DFT results

* ilmenite-type magnesium titanate, Mn dopant on a Mg site, 1 in 8: r2SCAN total magnetic moment per cell 5 μ_B, largest local magnetic moment (spin contribution) 4.210 μ_B
* Mg₆NiO₈ (Fm3̄m, #225), neutral interstitial Mg, 30-atom cell: DD-RSH-CAM calculated energy gap between occupied and unoccupied states 3.278 eV, total magnetic moment per cell 2 μ_B, largest local magnetic moment (spin contribution) 1.339 μ_B
* LiCdPSe₄ (100) surface (I4̄, #82), 6.2 Å film: HSE06 calculated min. direct gap 3.140 eV
* TaIr (Pmma), Mg substituting for Ir (site 1 of 2), 1 in 12: PET-OMat-S (machine-learned potential) substitution energy E_sub 2.1 eV
* zinc indium sulfide (ZnIn₂S₄) (R3m, #160), two-dimensional (2D) nanosheet, 2 layers: r2SCAN+D3(BJ) (remark: doubtful) electron work function 3.5 eV
* HfPd₅Cu₂ (I4/mmm, #139): PET-OMat-S (machine-learned potential) lowest optical phonon frequency at Γ (imaginary shown as negative) 102.3 cm⁻¹
* PdCuAl2 (Fm-3m), (110) surface, 8.5 Å film: PBEsol (remark: doubtful) near-Fermi-level density of states (DOS, window half-width ≈ 0.2 eV) 0.386 states/eV per atom
* Pd₂In (001) surface (Pnma, #62), 16.5 Å film: r2SCAN near-Fermi-level density of states (DOS, window half-width ≈ 0.2 eV) 0.371 states/eV per atom
* HfNi3Zn2 (P-3m1), (10-10) surface, 10.8 Å film: HSE06 (remark: doubtful: it includes the strain energy of another functional's geometry) surface energy γ 1.9 J m⁻²
* MgPb7Se8 (P-1), neutral Pb-on-Se antisite (site 3 of 4), 32-atom cell, from the pure elements: HSE06 (remark: doubtful: it includes the strain energy of another functional's geometry) E_f 3.3 eV
* SrRh₂B₂N (I4/mmm, #139), neutral N vacancy, 30-atom cell: r2SCAN near-Fermi-level density of states (DOS, window half-width ≈ 0.4 eV) 0.208 states/eV per atom
* Pd₂AgZn (Fm3̄m, #225), neutral Pd-on-Ag antisite defect, 32-atom cell: HSE06 near-Fermi-level density of states (DOS, window half-width ≈ 0.4 eV) 0.177 states/eV per atom
* NbMnFeAl (F4̄3m, #216): SevenNet-0 (machine-learned potential) ΔHf -0.4 eV/atom
* Al₂B₂P₃Sb (R3m, #160), neutral P vacancy (site 3 of 3), 32-atom cell: PBEsol (remark: doubtful: the moment doesn't fit the electron count, so bands are partly filled on this k-mesh) total magnetic moment per cell 0.780 μ_B, largest local magnetic moment (spin contribution) 0.242 μ_B
* RbVCl₆ (010) surface (C2/m, #12), 17.2 Å film: r2SCAN calculated VBM–CBM gap 1.1 eV
* Y₂PtSi (010) surface (Amm2, #38), 9.9 Å film: PBEsol near-Fermi-level density of states (DOS, window half-width ≈ 0.2 eV) 0.887 states/eV per atom
* Sr₂AuAg₃Al₄ (P4̄m2, #115): r2SCAN-L near-Fermi-level density of states (DOS, window half-width ≈ 0.4 eV) 0.485 states/eV per atom
* A-type yttrium oxide (101̄1) surface (P3̄m1, #164), 16.6 Å film: r2SCAN electron affinity χ 1.0 eV [measured: Y2O3 (Ia-3): electron affinity = 1.84 eV]
* Ti5Sn (Cmmm), (100) surface, 4.0 Å film: SOGGA calculated VBM–CBM gap 0.0 eV
* TbAgTe₂ (100) surface (P4̄2₁m, #113), 3.5 Å film: LDA (remark: not the ground state) total magnetic moment per atom 1.5 μ_B/atom
* In₈Bi₄Se₃S (C222, #21): r2SCAN (remark: doubtful: the cell and its end members may not have kept one structure) mixing energy relative to In₂BiSe and In₂BiS in the I41/amd structure 1.471 meV/atom
* Ni₆ZnCdO₁₄ (R3, #146): PET-OMAD-S (machine-learned potential) atomic volume 11 Å³ per atom
* PtPd (112̄0) surface (P6̄m2, #187), 9.5 Å film: EAM (force field) surface energy γ 2.2 J m⁻²
* AuCu2AlS4 (I-42m), Cd substituting for Al, 1 in 4: SOGGA (remark: doubtful: it includes the strain energy of another functional's geometry) substitution energy E_sub 1.9 eV